Relaxed structures from a DFT study of these cases:
- interstitial C in Pd2Al3 (P-3m1)
- off-center C on Al's site in Pd2Al3 (P-3m1)
- C at a vacancy of Pd near Pd on Al's site in Pd2Al3 (P-3m1)
- off-center C on Pd's site in Pd2Al3 (P-3m1)
- the rearranged defect that replaces one Al with C in Pd2Al3 (P-3m1)

They can include metastable forms and reference structures, such as a clean host or a free molecule. Learned potentials proposed many of the starting structures, and made any amorphous part.

A periodic cell (Al107CPd72), relaxed in r2SCAN:
180
Lattice="0 0 -15.4877 12.6541 7.3058 -5.1626 0 -14.6116 -5.1626" pbc="T T T"
Al 10.597 -6.094 -23.996
Al 12.63 -2.4 -23.96
Al 10.564 -8.509 -22.485
Pd 4.162 -9.815 -21.469
Pd 8.437 -9.739 -21.47
Pd 6.324 -6.101 -21.462
Pd 10.546 -6.084 -21.455
Pd 8.44 -2.429 -21.458
Pd 10.55 1.235 -21.459
Pd 12.653 -2.419 -21.439
Al 8.434 -7.31 -20.66
Al 12.651 -7.303 -20.643
Al 10.544 -3.646 -20.641
Al 8.44 0.013 -20.637
Al 2.097 -10.993 -20.474
Pd 4.241 -12.153 -19.787
Pd 6.319 -8.541 -19.847
Pd 10.541 -8.523 -19.837
Pd 8.437 -4.875 -19.839
Pd 12.651 -4.865 -19.828
Pd 10.547 -1.207 -19.832
Al 2.044 -13.429 -18.916
Al 4.227 -9.721 -18.81
Al 2.108 -6.084 -18.818
Al 6.327 -6.099 -18.826
Al 10.547 -6.087 -18.816
Al 4.236 -2.466 -18.836
Al 8.433 -2.431 -18.822
Al 6.312 1.235 -18.811
Al 10.548 1.236 -18.82
Al 8.492 4.898 -18.834
Al 12.649 4.909 -18.837
Al 0.01 -12.166 -17.301
Al 4.18 -12.194 -17.306
Al 2.109 -8.524 -17.309
Al 6.333 -8.524 -17.315
Al 10.543 -8.522 -17.316
Al 4.229 -4.875 -17.317
Al 8.437 -4.868 -17.315
Al 6.316 -1.212 -17.316
Al 10.541 -1.211 -17.313
Al 8.416 2.431 -17.317
Pd 2.095 -13.395 -16.31
Pd 4.219 -9.742 -16.292
Pd 8.438 -9.735 -16.298
Pd 2.112 -6.092 -16.298
Pd 6.334 -6.093 -16.304
Pd 10.556 -6.08 -16.289
Pd 0.044 -2.418 -16.323
Pd 4.228 -2.441 -16.307
Pd 8.436 -2.432 -16.304
Pd 6.276 1.214 -16.288
Pd 10.538 1.218 -16.3
Al 3.994 0.094 -15.674
Al 2.106 -10.957 -15.489
Al 6.329 -10.956 -15.479
Al 0.001 -7.291 -15.484
Al 4.222 -7.306 -15.485
Al 8.442 -7.3 -15.485
Al 2.122 -3.669 -15.518
Al 10.549 -3.651 -15.473
Al 6.325 -3.645 -15.49
Al 8.41 0.005 -15.49
Al 12.648 0.001 -15.491
Al 6.32 3.646 -15.519
Al 10.54 3.653 -15.499
Pd 4.216 -12.174 -14.672
Pd 2.111 -8.518 -14.666
Pd 6.332 -8.523 -14.672
Pd 0.009 -4.864 -14.672
Pd 4.231 -4.878 -14.674
Pd 8.428 -4.859 -14.679
Pd 6.286 -1.2 -14.687
Pd 10.53 -1.212 -14.677
Pd 8.429 2.434 -14.68
Pd 12.65 2.433 -14.678
Pd 2.154 -1.321 -14.596
Al 4.223 -9.737 -13.653
Al 2.115 -6.084 -13.656
Al 6.337 -6.084 -13.654
Al 10.525 -6.09 -13.657
Al 4.22 -2.437 -13.659
Al 8.406 -2.419 -13.664
Al 6.31 1.215 -13.658
Al 10.535 1.217 -13.661
Al 8.436 4.865 -13.663
Al 12.649 4.867 -13.665
Al 0 -9.737 -13.647
Al 0 -4.857 -12.156
Al 4.226 -4.877 -12.152
Al 6.314 -1.207 -12.161
Al 10.551 -1.222 -12.153
Al 8.43 2.438 -12.155
Al 12.652 2.424 -12.158
Al 0.006 -12.175 -12.143
Al 2.114 -8.523 -12.149
Al 6.343 -8.522 -12.149
Al 8.463 -4.874 -12.144
Al 12.54 -4.813 -12.129
Al 2.11 -1.199 -12.137
Pd 12.644 4.858 -11.152
Pd -0.001 -9.746 -11.125
Pd 4.227 -9.741 -11.132
Pd 2.11 -6.089 -11.135
Pd 6.337 -6.091 -11.132
Pd 10.549 -6.076 -11.126
Pd 0.001 -2.434 -11.133
Pd 4.222 -2.438 -11.134
Pd 8.425 -2.422 -11.141
Pd 6.322 1.224 -11.134
Pd 10.543 1.221 -11.136
Al 2.113 -10.957 -10.33
Al 4.23 -7.308 -10.318
Al 8.462 -7.302 -10.32
Al 2.109 -3.656 -10.321
Al 6.333 -3.654 -10.329
Al 10.52 -3.633 -10.314
Al 4.213 0.002 -10.324
Al 8.432 0.006 -10.329
Al 10.546 3.654 -10.321
Pd 0.022 -12.189 -9.475
Pd 4.216 -12.176 -9.518
Pd 2.114 -8.523 -9.517
Pd 6.343 -8.53 -9.509
Pd 10.607 -8.484 -9.52
Pd 4.222 -4.871 -9.517
Pd 8.429 -4.865 -9.504
Pd 2.11 -1.22 -9.514
Pd 6.327 -1.213 -9.513
Pd 10.543 -1.206 -9.512
Pd 8.437 2.439 -9.512
Pd 10.555 6.093 -9.509
Pd 12.618 -4.752 -9.447
Al 4.216 -9.771 -8.49
Al 0.004 -9.725 -8.499
Al 2.111 -6.093 -8.498
Al 6.337 -6.099 -8.494
Al 4.224 -2.436 -8.502
Al 8.434 -2.434 -8.494
Al 2.109 1.218 -8.507
Al 6.328 1.22 -8.494
Al 10.554 1.228 -8.492
Al 8.462 4.886 -8.489
Al 2.111 -8.534 -6.992
Al 6.305 -8.548 -6.993
Al 4.226 -4.884 -6.997
Al 8.445 -4.875 -6.99
Al 2.111 -1.228 -7.011
Al 6.336 -1.215 -6.992
Al 10.537 -1.199 -6.982
Al 4.221 2.438 -6.992
Al 8.446 2.45 -6.988
Al 10.634 6.134 -6.965
Pd 0.023 -9.742 -5.986
Pd 2.115 -6.099 -5.98
Pd 4.232 -2.448 -5.987
Pd 2.115 1.212 -5.986
Pd 6.334 1.224 -5.97
Pd 8.456 4.882 -5.978
Pd 0.617 -14.226 -5.785
Al 0 -7.308 -5.175
Al 4.214 -7.344 -5.187
Al 2.115 -3.674 -5.189
Al 6.333 -3.66 -5.171
Al 0.002 -0.012 -5.185
Al 4.228 -0.007 -5.188
Al 6.341 3.659 -5.16
Al 10.58 3.693 -5.169
Pd 0.005 -4.873 -4.356
Pd 4.221 -4.889 -4.357
Pd 2.116 -1.261 -4.414
Pd 2.102 -8.512 -4.339
Pd 6.326 -1.214 -4.35
Pd 8.446 2.453 -4.35
Al 2.078 1.169 -3.397
Al 0.027 -2.427 -3.343
Al 2.194 -1.206 -1.871
Al 0.002 -4.834 -1.825
Al 4.066 2.298 -1.802
C 2.625 0.783 -1.555

A periodic cell (Al107CPd72), relaxed in r2SCAN:
180
Lattice="0 0 -15.4877 12.6541 7.3058 -5.1626 0 -14.6116 -5.1626" pbc="T T T"
Al 10.604 -6.103 -24.008
Al 12.642 -2.4 -23.969
Pd 4.168 -9.811 -21.459
Pd 6.323 -6.096 -21.461
Pd 10.543 -6.088 -21.461
Pd 8.44 -2.431 -21.462
Pd 10.544 1.226 -21.46
Al 8.433 -7.31 -20.663
Al 10.542 -3.648 -20.644
Al 8.434 0.011 -20.635
Al 10.571 3.68 -20.648
Al 2.102 -11.052 -20.543
Pd 6.32 -8.533 -19.845
Pd 8.432 -4.873 -19.844
Pd 12.648 -4.863 -19.839
Pd 10.545 -1.21 -19.837
Al 4.23 -9.734 -18.808
Al 2.11 -6.096 -18.82
Al 6.317 -6.094 -18.824
Al 10.54 -6.089 -18.827
Al 4.189 -2.419 -18.82
Al 8.427 -2.428 -18.824
Al 6.282 1.237 -18.803
Al 10.544 1.232 -18.819
Al 8.492 4.903 -18.833
Al 0.01 -12.169 -17.295
Al 2.114 -8.53 -17.312
Al 6.334 -8.522 -17.313
Al 8.428 -4.865 -17.322
Al 12.645 -4.863 -17.33
Al 4.223 -4.842 -17.318
Al 6.309 -1.206 -17.318
Al 10.537 -1.207 -17.318
Al 8.4 2.428 -17.316
Al 10.563 6.098 -17.326
Pd 0 -9.725 -16.284
Pd 4.224 -9.739 -16.288
Pd 2.117 -6.097 -16.299
Pd 6.332 -6.087 -16.302
Pd 10.536 -6.084 -16.306
Pd 0.032 -2.474 -16.319
Pd 4.201 -2.374 -16.322
Pd 8.428 -2.425 -16.307
Pd 12.648 -2.427 -16.301
Pd 6.242 1.209 -16.296
Pd 10.536 1.218 -16.299
Pd 8.435 4.87 -16.305
Al 2.109 -10.959 -15.489
Al 0.002 -7.293 -15.486
Al 4.225 -7.303 -15.489
Al 8.443 -7.301 -15.476
Al 2.121 -3.671 -15.523
Al 6.308 -3.632 -15.516
Al 10.533 -3.643 -15.506
Al 8.406 0.013 -15.507
Al 12.651 0 -15.488
Al 6.314 3.646 -15.512
Al 10.54 3.653 -15.5
Al 4.134 0.041 -15.38
Pd 2.116 -8.522 -14.667
Pd 6.335 -8.518 -14.669
Pd 0.005 -4.873 -14.669
Pd 4.227 -4.866 -14.683
Pd 8.427 -4.856 -14.686
Pd 12.64 -4.862 -14.701
Pd 6.326 -1.215 -14.667
Pd 10.534 -1.217 -14.677
Pd 8.424 2.434 -14.683
Pd 12.65 2.433 -14.681
Pd 10.542 6.086 -14.674
Pd 2.19 -1.329 -14.594
Pd 4.243 2.45 -14.617
Al -0.001 -9.733 -13.656
Al 2.11 -6.084 -13.659
Al 6.337 -6.079 -13.657
Al 10.57 -6.054 -13.656
Al 0.016 -2.377 -13.683
Al 8.43 -2.431 -13.658
Al 2.041 1.179 -13.74
Al 10.535 1.212 -13.662
Al 8.433 4.869 -13.662
Al 12.651 4.867 -13.664
Al 4.226 -9.738 -13.65
Al 4.243 -2.463 -13.644
Al 6.339 1.225 -13.646
Al 0 -4.858 -12.158
Al 4.226 -4.881 -12.15
Al 8.453 -4.875 -12.155
Al 10.572 -1.227 -12.155
Al 8.44 2.44 -12.151
Al 10.543 6.087 -12.153
Al 2.115 -8.519 -12.15
Al 6.346 -8.524 -12.147
Al 2.121 -1.213 -12.133
Al 6.324 -1.21 -12.149
Al 4.191 2.42 -12.136
Pd 10.528 -6.041 -11.156
Pd 4.228 -9.748 -11.125
Pd 2.115 -6.087 -11.137
Pd 6.334 -6.093 -11.135
Pd -0.001 -2.437 -11.136
Pd 4.232 -2.443 -11.122
Pd 8.432 -2.424 -11.137
Pd 2.1 1.213 -11.147
Pd 6.332 1.221 -11.125
Pd 10.549 1.221 -11.139
Pd 8.442 4.874 -11.133
Al 2.106 -10.953 -10.364
Al 10.535 -3.633 -10.36
Al 12.645 7.301 -10.373
Al 4.227 -7.313 -10.31
Al 8.472 -7.297 -10.323
Al 2.111 -3.658 -10.319
Al 6.339 -3.657 -10.323
Al -0.001 -0.001 -10.326
Al 4.218 0 -10.327
Al 8.442 0.004 -10.326
Al 6.335 3.658 -10.313
Al 10.553 3.656 -10.314
Pd 2.111 -8.53 -9.516
Pd 6.341 -8.527 -9.508
Pd 4.224 -4.874 -9.512
Pd 8.436 -4.865 -9.507
Pd 2.112 -1.227 -9.514
Pd 6.332 -1.213 -9.504
Pd 10.554 -1.212 -9.52
Pd 4.224 2.438 -9.511
Pd 8.444 2.439 -9.507
Pd 10.561 6.097 -9.507
Pd 12.599 -4.745 -9.431
Al -0.001 -9.774 -8.495
Al 4.212 -9.789 -8.478
Al 2.111 -6.1 -8.499
Al 6.339 -6.096 -8.494
Al 4.224 -2.44 -8.494
Al 8.44 -2.437 -8.496
Al 2.109 1.217 -8.53
Al 6.334 1.223 -8.487
Al 10.558 1.221 -8.495
Al 8.47 4.89 -8.485
Al 0.222 -12.304 -6.954
Al 6.303 -8.551 -6.991
Al 2.11 -8.545 -6.993
Al 0.001 -4.881 -6.997
Al 4.223 -4.883 -6.993
Al 8.446 -4.877 -6.996
Al 2.111 -1.23 -7.005
Al 6.334 -1.215 -6.987
Al 10.54 -1.205 -6.988
Al 4.223 2.438 -6.992
Al 8.445 2.452 -6.984
Al 10.653 6.151 -6.966
Pd 0.045 -9.787 -5.997
Pd 2.114 -6.1 -5.982
Pd -0.001 -2.446 -5.981
Pd 4.222 -2.444 -5.975
Pd 2.107 1.216 -6.039
Pd 6.327 1.23 -5.962
Pd 8.465 4.887 -5.97
Al 0.008 -7.333 -5.191
Al 4.214 -7.339 -5.182
Al 2.111 -3.668 -5.18
Al 6.326 -3.655 -5.163
Al 4.221 -0.005 -5.201
Al 6.342 3.661 -5.154
Pd 0.008 -4.886 -4.361
Pd 4.213 -4.881 -4.352
Pd 2.109 -1.234 -4.376
Pd 6.322 -1.213 -4.354
Pd 10.623 6.133 -4.364
Pd 2.11 -8.526 -4.342
Pd 4.199 2.424 -4.332
Pd 8.44 2.449 -4.345
Al 2.07 1.195 -3.534
Al 0.042 -2.43 -3.331
Al 0.004 -4.854 -1.83
Al 2.109 -0.962 -1.792
Al 3.902 2.253 -1.745
C 2.052 1.185 -1.577
Pd 0.38 0.219 -0.345
